a free-standing (001) slab of polar orthorhombic (Pca21) ZrO2 with 6 cation layers (P ∥ c, 1×2 supercell of area 53 Å², 2 OH⁻/H⁺ adsorbate pairs on the +/− polar faces, 1 Zn on Zr sites plus 1 V_O, dopants in the first cation layer at the + face) was studied in LDA on r2SCAN+rVV10 geometries (remark: not checked against measurements; the doped film is only metastable), where its E_sol (wurtzite ZnO consumed, monoclinic ZrO2 released) equals 0.575 eV per Zn.